Simulation summary

Within HSE06 ΔSCF on r²SCAN+rVV10 geometries, a Cl atom (in Cl3Si; bonded to Si; one of 2 alike) of reacted SiCl4 (split into Cl3Si (on O and Zn) and Cl (on Ga)) on bare a-InGaZnO4 (surface concentration Γ = 0.86 nm⁻²) (remark: its lab check passed, but had no case like this; one small patch, and a learned potential made the glass; other products may be lower) is found to have a core-level Cl 2p3/2 binding energy (from the vacuum level of the adsorbate-free surface, calibrated to one measured line) of 205.92 eV. Within HSE06-D3(BJ)//r²SCAN+rVV10 with a ωB97M-V cluster correction, the etch step (*O)SiF3 + NH3(g) → *OH + SiF3(NH2)(g) (NH3 breaking the last Si-O back bond; once the site has reacted with 2 HF) on amorphous SiO2 with 4.1 OH per nm² (at the Si that starts bonded to F at 1.56, F at 1.57, F at 1.57 and O at 1.60 Å, whose 1.60 Å bond breaks, 1.45 nm² cell) (remark: not checked against measurements; one patch of a glass that a learned potential made; one site of one small amorphous model; the surface is metastable, as it has a lower form) is found to have an adsorption energy before reaction (negative if bound) of -0.92 eV, a reaction energy (from the separated reactants to the separated products) of 0.54 eV, a reaction energy (from the separated reactants to the adsorbed products, before desorption) of 0.05 eV and a desorption energy of the gaseous product of 0.49 eV.